Calculated properties

vacancy (CN = 4 site) neighboring Ti and Mg in HfO2 (polar phase, Δμ(O) = −4.5 eV) by VASP (HSE06 single points, Freysoldt) → energy depth of the first captured electron 2.31 eV, correlation energy (U) 0.758 eV, E_binding 1.98 eV